DFT results

Formula & Symmetry & Case & Method & Remark & Result \\
\hline
Mo((CH3)3CN)2(N(CH3)2) adsorbed on Si-terminated Mo5Si3(110) & - & - & rev-vdW-DF2 & - & longest C-N bond length within the adsorbate 1.52 Å \\
Si0.5Ge0.5(100)-(2×1):H (one H per dimer atom) & - & etch step (*Si)2Si(OH)2 + H2O(g) + H2O(g) → (*Si)Si(OH)3 + *SiH + H2O(g) (H2O breaking the Si-Si back bond, with a second H2O as the proton's relay; once the site has reacted with 1 H2O), scission of the 2.36 Å bond at the Si center initially coordinated by O (1.64 Å), O (1.65 Å), Si (2.36 Å) and Si (2.36 Å), 1.22 nm² cell & transition-state theory on r2SCAN+rVV10 & this method missed its lab check on barriers; one random arrangement of the alloy & log10 of the rate constant of crossing the barrier in s⁻¹ (from the adsorbed state, 25 °C) -12.6; log10 of the rate constant of crossing the barrier in s⁻¹ (from the adsorbed state, 250 °C) -2.5; log10 of the rate constant of crossing the barrier in s⁻¹ (from the adsorbed state, 600 °C) 2.8 \\
low-cristobalite SiO2(101) with 4.9 single silanol groups per square nanometre & - & reaction O-VOCl2* + H2O → O-VCl2(OH)2* (addition across a double bond; following O-H* + VOCl3 → O-VOCl2* + HCl; the grafted V is bonded to one O of the surface), periodic surface cell, 1.63 nm² & transition-state theory on rev-vdW-DF2//r2SCAN+rVV10 & not checked against measurements & log10 of the rate of crossing the barrier in s⁻¹ (from the gas at 1 Torr, per free site, 100 °C) -4.0; log10 of the rate of crossing the barrier in s⁻¹ (from the gas at 1 Torr, per free site, 200 °C) -3.1; log10 of the rate of crossing the barrier in s⁻¹ (from the gas at 1 Torr, per free site, 300 °C) -2.5; log10 of the rate of crossing the barrier in s⁻¹ (from the gas at 1 Torr, per free site, 400 °C) -2.0; log10 of the rate constant of crossing the barrier in s⁻¹ (from the adsorbed state, 100 °C) -1.7; log10 of the rate constant of crossing the barrier in s⁻¹ (from the adsorbed state, 200 °C) 1.0 \\
ordered Hf0.5Zr0.5O2 & Pc, monoclinic & W_Hf-H_i pair, net magnetization 1 μB (q = +2), 2 μB (q = +1), metastable geometry for q = +2 & DD-r2SCAN & the pair isn't bound at some charges; the host also self-traps holes; such values missed their lab check & emission width at 0 K (hole capture at charge +1) 0.56 eV \\